Computed values

formula & space group & system & method & remark & result \\
\hline
indium gallium zinc oxide (ZnInGaO4) & R3m, No. 160 & Sc replacing In, ordered supercell, charge state 0, 1E+20 defects/cc, isotropic average & r2SCAN + T-matrix and Boltzmann transport & this method missed its lab check; the real, disordered material conducts heat much less well & lattice thermal conductivity at 300 K (free paths limited by boundaries to 20 nm) 5.52 W/(m K); lattice thermal conductivity at 300 K (free paths limited by boundaries to 100 nm) 9.79 W/(m K); lattice thermal conductivity at 300 K (free paths limited by boundaries to 1000 nm) 16.6 W/(m K) \\
one Fe atom on substrate-free monolayer 1H-WS2 with one vacant W site & - & - & rev-vdW-DF2 on r2SCAN+rVV10 geometries & the same calculation in r2SCAN+rVV10 missed its lab check & binding energy (at its deepest site, against the free atom, positive if bound) 8.29 eV; energy relative to an adatom on the pristine sheet (at its deepest site) -6.34 eV \\
Ni2SnP & Pnma & r2SCAN structure, axes b < c < a & HSE06 + Boltzmann transport with a constant mean free path & the same calculation in r2SCAN missed its lab check; so anisotropic that a polycrystal's value can lie far from the mean & apparent carrier density from the size of the mean Hall coefficient at 295 K 5.40 ×10²² cm⁻³; Hall mobility at 295 K per nm of mean free path 0.755 cm²/(V s) \\
(10-10) slab in vacuum with 6 cation layers cleaved from bulk wurtzite AlN (space group P6_3mc) & - & cell: 2×1, cell area: 31 Å², HCl uptake: 2 per face per cell & r2SCAN on r2SCAN+rVV10 geometries & not checked against measurements; sensitive to the arrangement of H & magnitude of the difference between its faces' vacuum levels 0.00 eV \\